First-principles data

mBEEF gives tetragonal SrAuCuGe2 (strontium gold copper germanide) (No. 119) a density of electronic states g(E) within roughly 0.2 eV on either side of the Fermi level of 0.311 states/eV per atom. rev-vdW-DF2 predicts that Mg2RuIn (P63/mmc) has a density of electronic states g(E) within roughly 0.2 eV on either side of the Fermi level of 0.540 states/eV per atom. PBEsol predicts that orthorhombic intermetallic CaAuIn2 (No. 63) (remark: doubtful) has a density of electronic states g(E) within roughly 0.2 eV on either side of the Fermi level of 0.330 states/eV per atom. PBEsol predicts that hexagonal intermetallic PtCu3 (No. 194) has a density of electronic states g(E) within roughly 0.2 eV on either side of the Fermi level of 0.369 states/eV per atom. HISS gives a (100) slab of tetragonal Nb2TiMoC4 (niobium titanium molybdenum carbide) (No. 119) (11.0 Å film) a density of electronic states g(E) within roughly 0.2 eV on either side of the Fermi level of 0.288 states/eV per atom. r²SCAN gives the (001) surface of YNiO3 (Pnma) (10.3 Å film) a density of electronic states g(E) within roughly 0.2 eV on either side of the Fermi level of 0.118 states/eV per atom, an electron spin polarization in an energy window around E_F of 98.95 % and a maximum local spin moment of 0.996 μB. PBEsol+D3(BJ) predicts that rhombohedral AuSn2Sb (gold tin antimonide) (No. 160) has a density of electronic states g(E) within roughly 0.2 eV on either side of the Fermi level of 0.507 states/eV per atom and a mean Fermi speed of 8.480 10⁵ m/s. LDA gives rhombohedral intermetallic La2Pd6Al (No. 166) a density of electronic states g(E) within roughly 0.2 eV on either side of the Fermi level of 0.337 states/eV per atom. r²SCAN gives tetragonal CaRhGeSi2(100) (No. 107) (4.2 Å film) (remark: doubtful) a density of electronic states g(E) within roughly 0.2 eV on either side of the Fermi level of 0.493 states/eV per atom. LDA predicts that a (0001) film of intermetallic Ir3Rh (about 11 Å thick, with Co for the outermost Ir) has a density of electronic states g(E) within roughly 0.2 eV on either side of the Fermi level of 1.444 states/eV per atom, an electron spin polarization in an energy window around E_F of -19.68 % and a maximum local spin moment of 1.770 μB. HSE06 predicts that the (11-20) surface of Pd2In3 (P-3m1) (4.5 Å film) (remark: doubtful) has a density of electronic states g(E) within roughly 0.2 eV on either side of the Fermi level of 0.293 states/eV per atom. PBEsol predicts that a (11-20) slab of trigonal Sc3HfSn2C2 (scandium hafnium tin carbide) (No. 156) (5.0 Å film) has a density of electronic states g(E) within roughly 0.2 eV on either side of the Fermi level of 0.682 states/eV per atom. LDA predicts that triclinic intermetallic Au6Cu3Ga2(100) (No. 2) (4.6 Å film) (remark: doubtful) has a density of electronic states g(E) within roughly 0.2 eV on either side of the Fermi level of 0.302 states/eV per atom. LDA predicts that a (10-10) film of MgSc2B6 (magnesium scandium boride) (about 14 Å thick ({11-20} on the underlying hexagonal axes), with Zr for the outermost Sc) has a density of electronic states g(E) within roughly 0.2 eV on either side of the Fermi level of 0.310 states/eV per atom. HSE06 gives orthorhombic RhPt2B (rhodium platinum boride) (No. 59) a density of electronic states g(E) within roughly 0.2 eV on either side of the Fermi level of 0.443 states/eV per atom. HSE12 gives rhombohedral intermetallic Fe3Ga2(10-11) (No. 166) (10.1 Å film) a density of electronic states g(E) within roughly 0.2 eV on either side of the Fermi level of 0.213 states/eV per atom, an electron spin polarization in an energy window around E_F of -2.10 % and a maximum local spin moment of 3.272 μB. HSE03 gives a (10-10) film of intermetallic Ta2Fe3Co (about 12 Å thick (on the ordered crystal's own axes)) a density of electronic states g(E) within roughly 0.2 eV on either side of the Fermi level of 0.588 states/eV per atom, an electron spin polarization in an energy window around E_F of 18.80 % and a maximum local spin moment of 3.164 μB. HSE06 predicts that a (110) film of intermetallic Ti3TaNb (about 10 Å thick (on the ordered crystal's own axes), with Hf for the outermost Nb) has a density of electronic states g(E) within roughly 0.2 eV on either side of the Fermi level of 1.018 states/eV per atom. HSE06 gives monoclinic intermetallic Mg6InGa5(010) (No. 12) (19.3 Å film) a density of electronic states g(E) within roughly 0.2 eV on either side of the Fermi level of 0.356 states/eV per atom. HSE06 predicts that orthorhombic intermetallic TaNb2W2Mo (No. 65) has a density of electronic states g(E) within roughly 0.2 eV on either side of the Fermi level of 0.617 states/eV per atom. PBEsol predicts that tetragonal intermetallic Ti3Ru2Pt(110) (No. 123) (8.8 Å film) has a density of electronic states g(E) within roughly 0.2 eV on either side of the Fermi level of 0.669 states/eV per atom. rev-vdW-DF2 gives LaIr2GaGe (P4/nmm) a density of electronic states g(E) within roughly 0.2 eV on either side of the Fermi level of 0.616 states/eV per atom. rev-vdW-DF2 predicts that the (11-20) surface of LaAg2Zn (R-3m) (6.9 Å film) has a density of electronic states g(E) within roughly 0.2 eV on either side of the Fermi level of 0.793 states/eV per atom. HSE06 predicts that rhombohedral Pd3S2 (palladium sulfide) (No. 155) has a density of electronic states g(E) within roughly 0.2 eV on either side of the Fermi level of 0.311 states/eV per atom. PBEsol predicts that hexagonal SrAs (strontium arsenide) (No. 187) (remark: doubtful) has a density of electronic states g(E) within roughly 0.2 eV on either side of the Fermi level of 0.061 states/eV per atom. r²SCAN predicts that rhombohedral Nb3C2 (niobium carbide) (No. 167) has a density of electronic states g(E) within roughly 0.2 eV on either side of the Fermi level of 0.506 states/eV per atom. HSE06 predicts that MgPt2Si2 (C2/m) has a density of electronic states g(E) within roughly 0.2 eV on either side of the Fermi level of 0.229 states/eV per atom. LDA gives orthorhombic intermetallic ScZnSn(001) (No. 62) (12.3 Å film) a density of electronic states g(E) within roughly 0.2 eV on either side of the Fermi level of 0.577 states/eV per atom. PBEsol gives the (101) surface of ZrTa2Si2 (P4/mbm) (9.3 Å film) a density of electronic states g(E) within roughly 0.2 eV on either side of the Fermi level of 0.631 states/eV per atom. r²SCAN+SOC gives a (10-10) slab of hexagonal Y2Rh3Si (yttrium rhodium silicide) (No. 194) (9.5 Å film) a density of electronic states g(E) within roughly 0.2 eV on either side of the Fermi level of 0.648 states/eV per atom. PBEsol predicts that tetragonal YCo2Ge2 (yttrium cobalt germanide) (No. 129) has a density of electronic states g(E) within roughly 0.2 eV on either side of the Fermi level of 0.767 states/eV per atom, a shear modulus (VRH average) of 55.61 GPa, a polycrystalline Young's modulus (Hill) of 148.3 GPa, an elastic modulus C11 of 215.6 GPa, an elastic modulus C12 of 100.3 GPa and an elastic modulus C13 of 125.6 GPa. HSE06 gives Mg8La (I4/mmm) a density of electronic states g(E) within roughly 0.2 eV on either side of the Fermi level of 0.329 states/eV per atom.